First-principles data

| crystal | space group | case | method | remark | result | observed |
|---|---|---|---|---|---|---|
| LaYO3 | P-3m1 | +1.6% biaxial strain in the (0001) plane | HSE06@PBE | - | calculated E_g 5.6 eV | - |
| cubic Ni2InSn | Fm-3m | ε_biax = -2% in the (001) plane | PET-OMat-S (machine-learned potential) | - | cell volume per atom 16 A^3/atom | - |
| orthorhombic zirconium orthogermanate | Pmn21 | - | GW (G₀W₀@PBE) | - | calculated E_g 3.4 eV | - |
| rutile germanium(IV) oxide | P42/mnm | - | r2SCANh | - | calculated lowest direct band-gap energy E_dir 3.288 eV | band gap 4.68 eV (rutile) |
| PtSe2 | - | sheet | DFT-PBEsol | - | average in-plane Young's modulus of the sheet 68.49 N/m | - |
| monoclinic In5AlN3Sb3 | Pm | - | DFT-PBE | - | electronic density of states near the Fermi level (within about 0.4 eV) 0.221 states/eV per atom | - |
| orthorhombic GeSc2SeTe3 | Imm2 | (100) in-plane biaxial strain of -2.25%, no out-of-plane cell relaxation | DFT-PBEsol | - | E_strain 14.06 meV per atom; mean in-plane stress (negative in compression) -3.860 GPa | - |
| Cu2AlGaO4 | Imm2 | -1% biaxial strain in the (001) plane | DFT-PBEsol | - | calculated lowest direct band-gap energy E_dir 1.638 eV | - |
| CaBe2Ge2-type ThNi2P2 | - | ε_biax = +1.5% in the (100) plane | DFT (LDA) | - | electronic density of states near the Fermi level (within about 0.2 eV) 0.456 states/eV per atom | - |
| SrRuO3 | I4/mcm | +1% uniaxial strain along [110] | DFT-PBE | - | total magnetic moment per atom 0.4 μ_B/atom | unstrained SrRuO3 (Pnma): saturation moment per atom 0.32 μB |
| trigonal Ag2CuSn | P3m1 | P = 8 GPa | MACE-MPA-0 (machine-learned potential) | - | cell volume per atom 17 A^3/atom | - |
| rhombohedral Sc2In2AlN5 | R3m | uniaxially strained by -2.25% along [0001] | DFT-PBEsol | - | mean ε_trans 0.475 % | - |
| LaCo2BP | Cmcm | - | DFT-PBE | - | total magnetic moment per atom 0.0 μ_B/atom | - |
| NiIBr | - | sheet, +1% biaxial strain in its plane | DFT (r2SCAN) | doubtful | CBM depth below vacuum 4.3 eV | - |
| monoclinic LiLaZrTiO6 | P2/m | - | DFT (r2SCAN) | - | cell volume per atom 12 A^3/atom | - |
| trigonal Na2AgI3 | P-3m1 | - | DFT-PBEsol | - | lowest zone-center optical phonon frequency (negative if imaginary) 40.23 cm⁻¹ | - |
| trigonal In3AlAs4 | P3m1 | - | DFT-PBEsol | - | formation enthalpy -0.2 eV/atom | - |
| trigonal Zr2S3Te | P3m1 | - | vdW-DF-C09 | - | cell volume per atom 24 A^3/atom | - |
| WMoSe4 | - | atomically thin sheet, ε_biax = -0.5% in plane | PBE+SOC | - | directional harmonic mean hole mass ⟨1/m_h*⟩⁻¹ 0.489 m₀ | - |
| rhombohedral Pt2Cd3Sn | R3m | - | optB88-vdW | - | electronic density of states near the Fermi level (within about 0.2 eV) 0.470 states/eV per atom | - |
| tetragonal GeBiSbTe4 | I-4m2 | - | DFT-PBE | - | cell volume per atom 34 A^3/atom | - |
| tetragonal LaZnSbS | P4/nmm | - | DFT-PBE | - | bulk modulus B_0 37 GPa | - |
| tetragonal BiCoS3 | P4mm | - | DFT-PBEsol | - | calculated E_g 0.0 eV | - |
| cubic BaSrZrSnO6 | F-43m | uniaxially strained by -1.5% along [001] | DFT-PBEsol | - | E_strain 2.835 meV per atom; σ_uniaxial (tensile > 0) -4.377 GPa | - |
| monoclinic Ba2BiPbS6 | C2/m | - | revPBE | - | cell volume per atom 30 A^3/atom | - |
| monoclinic LaCrGa | P21/c | - | DFT-PBE | - | largest atomic spin magnetic moment 3.380 Bohr magnetons | - |
| SrCaTi2O6 | I-42m | - | DFT-PBEsol | doubtful | average electron effective mass 0.83 m₀ | - |
| orthorhombic CdZnO2 | Pmc21 | uniaxially strained by +1% along [100] | DFT-PBE | doubtful: the gap is so narrow that the bands may be crossed or inverted | calculated E_g 0.1 eV | - |
| 2H-stannic sulfide | P-3m1 | - | PBE+D3(BJ) | - | lowest zone-center optical phonon frequency (negative if imaginary) 200.6 cm⁻¹; mean electronic dielectric constant ε_∞ 8.438 | electronic permittivity 5.7 (along c, infrared reflectivity) |
| monoclinic Cd6ZnS7 | Cm | - | PET-OMAD-S (machine-learned potential) | - | lowest zone-center optical phonon frequency (negative if imaginary) 40.55 cm⁻¹ | - |
| monoclinic WMoS4 | Pm | - | DFT (r2SCAN) | doubtful: it includes the strain energy of another functional's geometry | formation enthalpy -0.8 eV/atom | - |
| hexagonal divanadium nitride | - | - | DFT-PBEsol | - | cell volume per atom 10 A^3/atom | - |